Calculated properties

1. tetragonal Ti₃Mg₅ (I4/mmm, tetragonal): GGA-PBEsol room-temperature resistivity 62.9 μΩ cm
2. Nb4WCN4 (P-6m2): r²SCAN room-temperature resistivity 40.8 μΩ cm
3. V2CGe (P63/mmc): GGA-PBEsol room-temperature resistivity 22.7 μΩ cm [experimental value: resistivity = 36 μΩ cm (300 K)]
4. TaIr (Pnma): GGA-PBEsol room-temperature resistivity 51.2 μΩ cm
5. rhombohedral NiYSi₂ (R3̄m, rhombohedral): GGA-PBEsol room-temperature resistivity 13.9 μΩ cm
6. orthorhombic Al₃NiRu₂ (Cmmm, orthorhombic), in the Ru₂PtAl₃ lattice: r²SCAN room-temperature resistivity 5.7 μΩ cm
7. cubic ZnAuGe (F4̄3m, cubic): GGA-PBEsol room-temperature resistivity 12.8 μΩ cm
8. monoclinic Al₄Ag (C2/m, monoclinic), in the AgZn₄ lattice: GGA-PBEsol room-temperature resistivity 4.2 μΩ cm